Computed values

Q: What does r2SCAN+rVV10 give for RhF4 (P21/c)?
A: The energy above the ground-state hull is 40 meV atom⁻¹, the crystal binding energy relative to isolated atoms is 3.50 eV per atom and the theoretical density is 4.95 g/cc.

Q: What does r2SCAN give for orthorhombic V3PtN (Pmmm, #47)?
A: The formation energy from the elements is -0.85 eV per atom.

Task: estimate the r2SCAN result for tetragonal ordered BaIn2.5Ga1.5 (P-4m2, #115).
Answer: minimum In–Ga interatomic distance 2.71 angstrom, smallest gallium–gallium separation d_min 2.78 angstrom, smallest indium–indium separation d_min 2.97 angstrom and minimum Ba–In interatomic distance 3.64 angstrom

Q: What does HSE06 give for monoclinic C6H6AsBrO3 (P2_1/c, #14)?
A: The calculated bandgap is 4.98 eV.